Calculated properties

Calculations on a capacitor at V = 0 (film: wurtzite Al0.75Sc0.25N (0001), both electrodes: TaC (111) with Ta termination) (monodomain film with 8 cation planes and abrupt contacts, minority cation ordered in zigzag chains, mismatch taken up by straining the rocksalt TaC, contact at the head end of P) with r²SCAN+rVV10 (remark: not checked against measurements) yield a number of contacts per unit area between film N and electrode Ta atoms of 2.8 per nm², a minimum distance between N in the film and Ta in the electrode of 2.62 Å, an average N(film)–Ta(electrode) bond length of 2.62 Å, a number of contacts per unit area between film Al and electrode Ta atoms of 25.1 per nm², a minimum distance between Al in the film and Ta in the electrode of 2.90 Å and an average Al(film)–Ta(electrode) bond length of 2.93 Å.